Calculated properties

PBE predicts that orthorhombic Gd$_{4}$P$_{2}$Se$_{3}$ [Immm] has an E$_{f}$ of -1.76 eV/atom. r2SCAN predicts that orthorhombic NbTaTi [Fmm2] has an E$_{f}$ of 0.04 eV/atom.